First-principles data

formula; space group; system; theory; remark; result
BaSrLa2I10; C2; -; B3LYP; -; theoretical VBM–CBM gap 3.65 eV
Tl4SbAsBi2; I-4; -; r²SCAN+SOC; -; electronic DOS in a window of about ±0.2 eV centered on the Fermi energy 0.145 states/eV per atom
Ta3N5; Cmcm; -; optB88-vdW; -; theoretical lowest direct band-gap energy E_dir 1.597 eV
Hf3Si5; P-62m; -; HSE; -; formation energy per atom -0.44 eV per atom
Pb2SeTe; R-3m; -; GGA-PBEsol; -; "cell length a 4.434 Å; c-axis length 43.42 Å; density 8.367 g/cc; average nearest-neighbor distance 3.117 Å"
ScTiAu4Al2; P4/mmm; -; HSE; without LO-TO splitting; highest Γ-point phonon frequency 279 cm⁻¹
SbNO; P-4; -; PET-OMat-S (machine-learned potential); -; V/N 20.3 A^3/atom
Rb3ClI2; P-3m1; -; r²SCAN; -; formation energy per atom -1.96 eV per atom
TaP; P-62m; -; GGA-PBEsol; -; wavenumber of the lowest-lying optical phonon at the Brillouin zone centre (negative if imaginary) 32.11 cm⁻¹
ScRhNiHg; F-43m; -; HSEsol; -; wavenumber of the lowest-lying optical phonon at the Brillouin zone centre (negative if imaginary) 145.7 cm⁻¹
LaAu2ZnSi; I-4m2; -; r²SCAN+SOC; -; theoretical VBM–CBM gap 0.00 eV
ZrZnSn2; P4/mmm; -; r²SCAN; -; formation energy per atom -0.15 eV per atom
Bi3AlO; Pm-3m; -; HSE; -; theoretical VBM–CBM gap 0.00 eV
Cs4RbCuO2Se; P4/mmm; -; HSE; doubtful: it includes the strain energy of another functional's geometry; formation energy per atom -1.05 eV per atom
Ca4BiTe2Br; I4/mmm; at 2 GPa; PBEsol0; -; theoretical VBM–CBM gap 2.13 eV
InGa6As5Sb2; Imm2; -1% biaxial strain in the (001) plane; PET-OMAD-S (machine-learned potential); without LO-TO splitting; highest Γ-point phonon frequency 259 cm⁻¹